Calculated properties

[r2SCAN meta-GGA] orthorhombic Tl₂WO₆ [Pbcn]: V/N = 13.4 Å³ per atom
[HSE06+D3] tetragonal CuBe₂GaTe₄ [I4̄]: V/N = 23.6 Å³ per atom
[r²SCAN+rVV10] tetragonal LaAgOTe [P4/nmm]: V/N = 22.0 Å³ per atom
[r2SCAN meta-GGA] orthorhombic InAs₃O₉ [Pna2₁]: V/N = 16.7 Å³ per atom